DFT results

Within PBEsol, quasi-harmonic to first order, FeAl3 (P4_2/mnm) is found to have an average linear thermal expansion coefficient at 300 K (PBEsol) of 7.2 ×10⁻⁶ K⁻¹, a PBEsol mean coefficient of linear thermal expansion (CLTE) between 300 and 1000 K of 8.2 ×10⁻⁶ K⁻¹, an average Grüneisen parameter at 300 K (PBEsol) of 1.05 and a PBEsol temperature derivative of pressure at constant volume at 300 K of 2.46 MPa/K. When FeAl3 (C2/m) is measured, the linear thermal expansion coefficient is 11.4 10⁻⁶/K (293 K).